Crystal, System, Method, Remark, Arrhenius activation energy for reaction from the adsorbed state (250 °C) [eV], Decadic logarithm of the rate coefficient in s⁻¹ for reaction out of the adsorbed state at 250 °C, Common logarithm of the rate coefficient for the reverse process (per second) at 250 °C, lg of the reactive collision probability at the surface at 250 °C
amorphous SiO2 with 4.1 OH/nm², "reaction [CH2O3S]H* + RuO4 → [CH2O3S]ORuO2(OH)* at a full inhibitor layer of methanesulfonic acid (bound by MeSO3H + OH* → CH3SO3* + H2O; 3.4 per nm²), A = 1.45 nm², P = 10 Pa", transition-state theory on HSE06-D3(BJ)//r²SCAN+rVV10, not checked against measurements; an unconfirmed saddle; one patch of a glass that a learned potential made; the slab has a lower form; with estimated vibrations, 1.35, -1.5, -13.8, -12.5
amorphous Si3N4 with 4.3 NH2 and 4.3 NH per nm², "reaction N-H* + Ge2H6 → N-GeH3* + GeH4, 1.16 nm² cell, gas at 10 Pa", transition-state theory on rev-vdW-DF2//r²SCAN+rVV10, this method missed its lab check on sticking probabilities; its edge-sharing tetrahedra may be unusually reactive; one patch of a glass that a learned potential made; the slab has a lower form, 1.33, -0.5, 0.6, -13.6